AuIrMg4RhRu in P2/m
functional: mBEEF
remark: doubtful: it includes the strain energy of another functional's geometry
excess enthalpy over a mechanical mixture of R-3m Mg4Rh2IrAu and R-3m Mg4Ru2IrAu: 3.029 meV atom⁻¹

Mg8Ru3RhIr2Au2 in Pm
functional: mBEEF
remark: doubtful: it includes the strain energy of another functional's geometry
excess enthalpy over a mechanical mixture of R-3m Mg4Rh2IrAu and R-3m Mg4Ru2IrAu: -1.188 meV atom⁻¹